Si on Hf's site next to W on Hf's site in monoclinic HfO2 (P21/c) (net spin 0 μB at charge +2 and 1 μB at charge +1) was studied in DFT-HSE06 (remark: such energies were too low in their lab check), where its vertical emission energy if radiative (electron capture at charge +2) equals 1.62 eV and its vertical photoionization energy (electron release from charge +1) equals 3.45 eV.
Within DD-r2SCAN, a substitutional S impurity at the O site paired with a vacant Ga site in monoclinic Ga2O3 (occupying the Ga(4 O, mean 1.84 Å) and O(4 Ga, mean 2.01 Å) sites, net magnetization 1 μB in charge state +2 and 0 μB in charge state +1, metastable configuration in charge states +2 and +1) (remark: it has rearranged away from the named sites; one charge is never the lowest (negative U); the same atoms are lower as another defect; such values missed their lab check) is found to have a vertical emission energy if radiative (electron capture at charge +2) of 1.73 eV and a vertical photoionization energy (electron release from charge +1) of 4.46 eV.